We ran HSE06+D3(BJ) on trigonal HfSSe (P3m1, No. 156) (ε$_{biax}$ = -2.4% in the (0001) plane, all other strains zero) and found that its calculated minimum direct band gap is 1.627 eV, its E$_{strained}$ − E$_{unstrained}$ is 15.28 meV per atom and its average in-plane stress (σ$_{xx}$ + σ$_{yy}$)/2 (tensile > 0) is -4.663 GPa. We ran r²SCAN+D3(BJ) on tetragonal VF$_5$ (P4/n, No. 85) (at 6 gigapascals) and found that its calculated E$_{gap}$ is 3.65 eV. When orthorhombic ordered Cd$_{0.4}$Hg$_{0.6}$S$_{0.6}$Se$_{0.4}$ (Imm2, No. 44) (biaxial ε$_∥$ = -2.4%, (001) plane) is calculated with PET-OMat-S (machine-learned potential), the volume per atom is 27.7 A^3/atom. We ran DD-RSH-CAM on akimotoite (MgSiO$_3$) (R$\bar{3}$, No. 148) and found that its calculated E$_{gap}$ is 10.42 eV. In experiments on MgSiO3 (enstatite, Pbca), the band gap is 8.8 eV (300 K, normal-incidence specular reflectance).